Computed values

Compound	Symmetry	Case	Method	Result
Na₂ZnSn₃	Pmc2₁	-	r2SCAN	E_f -0.21 eV per atom
HfVSi	P4/nmm	-	r2SCAN	bulk elastic modulus 172 GPa
NaAgCdSe₂	P2/m	-	r2SCAN	volumetric mass density 5.53 g/cm^3; cohesive energy of the solid 2.76 eV per atom
V₂ZnC MAX phase	-	-	r2SCAN	elastic shear modulus 110 GPa; Young modulus 273 GPa
Cu2MgIn2S5	C2221	-	r2SCAN	computed smallest direct gap 0.75 eV
pyrite-type zinc diselenide	-	-	r2SCAN+rVV10	net magnetic moment μ 0.00 μB per atom
Na₂S₄O₆·2H₂O	C2	(111) slab	r2SCAN+rVV10	surface energy σ 0.30 J/m^2
Th₄NSe₃	Cmmm	-	derived from the RPA on the volume (on r2SCAN's orbitals)	volumetric thorium density ρ_Th (RPA) 8.04 g/cm^3
CsCrF₄	P-62m	-	PBEsol+DMFT at 600 K, paramagnetic	largest instantaneous local magnetic moment along one axis from DMFT 3.01 Bohr magnetons; max. long-lived local moment mz (DMFT, PM phase) 2.93 Bohr magnetons; DMFT band gap in the paramagnetic phase 2.8 eV
SrMoO3	Imma	(010) surface	r2SCAN	surface energy σ 1.37 J/m^2
C₆H₃O₄N₂Cl	C2/c	-	HSE06	computed band-gap energy 3.45 eV
Heusler Co₂FeSn	-	-	r2SCAN	bulk elastic modulus 182 GPa